With r2SCAN, we obtain for K on Zr's site in ZrSi2 [Cmcm] (rich limits set by the pure elements or spontaneous vacancies, ignoring other compounds) (remark: not checked against measurements) a solution energy of K under Zr-rich conditions, relative to bulk K of 4.66 eV and a solution energy of K under Si-rich conditions, relative to bulk K of 3.08 eV.

Calculations on a Cl atom (bonded to W, and to Ru of the surface; one of 2 alike) of intact adsorbed WCl5 on Ru(0001) with one hcp-bound O atom per four top-layer Ru atoms (2×2 periodicity) (at a coverage of 0.99/nm²) with r2SCAN+rVV10 yield a length of the Cl–W bond of 2.43 Å, a r(Cl_ads–Ru_surf) of 2.46 Å and a vertical position with respect to the top non-H surface atom prior to adsorption of 1.3 Å.

With r2SCAN, we obtain for an O atom (bonded to 1 In, 2 Ga and 1 Zn; 3.14 Å from the defect) at interstitial H (charge -1; as H on metal; nearest metals Zn at 1.7 Å, Ga at 1.7 Å, Zn at 2.6 Å, Ga at 3.2 Å and In at 3.3 Å) in a-In–Ga–Zn–O with cation ratio In:Ga:Zn = 1:1:2 (remark: such values missed their lab check; a learned potential made the glass; usually not the lowest form at this charge; includes a lasting rearrangement of the glass) a C_Q (e²qQ/h) of ¹⁷O of 2.71 MHz and an electric field gradient asymmetry parameter of 0.53.

With LAK on r2SCAN geometries, we obtain for a Ga atom (neighbours O at 1.82, 1.84 and 1.90 Å; H at 1.80 Å; nearest metal Ga at 2.70 Å; 1.58 Å from the defect) at an O vacancy holding one H (charge 0; as H on metal; the missing O was bonded to 3 Ga and 1 Zn; nearest metals Ga at 1.6 Å, Ga at 1.9 Å, Ga at 2.0 Å, Zn at 2.6 Å and Ga at 3.5 Å) in amorphous gallium-zinc oxide (5:1 Ga:Zn) (remark: not checked against measurements; a learned potential made the glass; the isotropic part lacks core polarization; this form is never the stable one in HSE06) an A_iso(⁶⁹Ga) of 378 MHz, a ⁶⁹Ga principal hyperfine coupling (smallest in magnitude) of 340 MHz, a ⁶⁹Ga hyperfine coupling Ayy (intermediate-magnitude principal value) of 342 MHz and a principal ⁶⁹Ga HFCC (largest in magnitude) of 452 MHz.

With harmonic transition-state theory on r2SCAN+rVV10//rev-vdW-DF2, we obtain for the reaction AlI3* → AlI2* + I* on Al-terminated Al3Ti(110) precovered with 3.6 N(CH3)2 per nm² (1.4 nm² cell) (remark: the same calculation in rev-vdW-DF2 missed its lab check on clean surfaces' barriers; the layer rearranges into a higher form than its reference, and a lower one may exist; the barrier may be too high, as the path starts above the reactants' lowest state; the saddle has no imaginary mode on a rigid slab; may be too fast, as any rise to the separated fragments isn't counted) a base-10 logarithm of the forward reaction rate constant in s⁻¹ at 200 °C of -0.5, a base-10 logarithm of the forward reaction rate constant in s⁻¹ at 300 °C of 1.7 and a base-10 logarithm of the forward reaction rate constant in s⁻¹ at 400 °C of 3.2.

With HSE06 at r2SCAN's lattice, we obtain for N on O's site next to a vacancy of O in α-SnO [P4/nmm] (charge +1, C1 symmetry) an interatomic distance d_N–Sn from the defect N, averaged over 2 adjacent Sn atoms of 2.147 Å.

Calculations on SiH3SiHSiH3 adsorbed on the PF3-precovered Si-terminated CoSi2(111) surface (1.8 PF3/nm²) (A = 1.12 nm²) with r2SCAN+rVV10//rev-vdW-DF2 (remark: the same calculation in rev-vdW-DF2 missed its lab check on clean surfaces; an adsorbed state may be short-lived; a bond is so stretched that an adsorbate may be little more than its pieces) yield a change in adsorbate binding energy from the clean surface (positive = weakened, negative = strengthened) of 0.68 eV.

Calculations on Ti_Zn in zinc-blende ZnSe [F-43m] (lowest-energy configuration for each charge state) with r2SCAN (remark: not checked against measurements) yield a defect relaxation volume in charge state +1 at EF = E_VBM of 9.7 Å3, a relaxation volume for q = +1, EF at the CBM of 20.2 Å3, a lower bound over defect orientations of the formation energy change per unit tensile biaxial strain in the (001) plane, charge +1, Fermi level at VBM of -39 meV/%, a biaxial strain coefficient of the defect formation energy ((001) plane, tensile positive), highest value over all orientations, charge state +1, Fermi energy at the valence-band edge of -20 meV/%, a minimum ∂E_form/∂ε over orientations, uniaxial tension along [110] with lateral relaxation, charge state +1, Fermi level at Ev of -20 meV/% and a maximum strain derivative of the defect formation energy over orientations, uniaxial tension along [110], charge state +1, Fermi level at the VBM of -10 meV/%.

Calculations on the F_i–C_Si complex in alpha-quartz SiO2 (net spin moment: 1 μB for charge -2, 0 μB for charge -3) with HSE06 (remark: it has rearranged away from the named sites; the pair isn't bound at some charges; an unsure charge correction; such values missed their lab check) yield a lattice relaxation energy in charge state -2, starting from the relaxed structure of charge state -3 of 3.33 eV.

With HSE06 on r2SCAN geometries, we obtain for hexagonal AlN (P63mc) with C substituting for 2.78% of the Al atoms (1.3×10²¹ cm⁻³) (neutral-dopant supercell, cell held at the pristine r2SCAN lattice, mirror-only site symmetry, spin-orbit coupling omitted) (remark: not checked against measurements; the conduction band edge is ill-defined) an energy shift of the lowest minority-spin split CBM level relative to the undoped host of -0.260 eV, a spectral weight carried by the lowest level split from the bottom of the conduction band, for minority spin of 32 %, a doping-induced shift of the second-lowest level of the split conduction band edge (minority spin) of -0.043 eV and a minority-spin spectral weight of the second-lowest level of the split conduction band edge of 56 %.

With r2SCAN, we obtain for the oxygen vacancy near the interface between Al2O3 and In-terminated InAs(001) (4.5 Å into the amorphous Al2O3 from interface 2, the lower cation-terminated (001) face of InAs against Al2O3, at a site bonded to 3 Al) (remark: one site in one model; shallow levels aren't counted; includes a wider rearrangement of the stack; a nearby site is lower; a lower state of another sort isn't counted; a lower structure may be missing) a sole stable charge state within the InAs band gap of 2 e.

Calculations on an O atom (neighbours Ga at 1.91 Å (which has 3 O), In at 2.09 Å (6 O), In at 2.10 Å (6 O); 3.18 Å from the defect) at an O vacancy (charge 0; the missing O was bonded to 1 In and 2 Ga; nearest metals Ga at 1.5 Å, Ga at 1.8 Å, In at 2.9 Å, In at 2.9 Å and Zn at 3.2 Å) in amorphous In-Ga-Zn oxide (In:Ga:Zn = 1:2:1) (1 eV broadening, energy scale calibrated to ZnO's measured peak) with LAK with a full core hole on r2SCAN geometries (remark: not checked against measurements; a learned potential made the glass) yield an O K-edge σ_abs at peak 1 of 2 of 0.83 Mb and a σ_peak (O K-edge, 2nd of 2 peaks) of 0.75 Mb.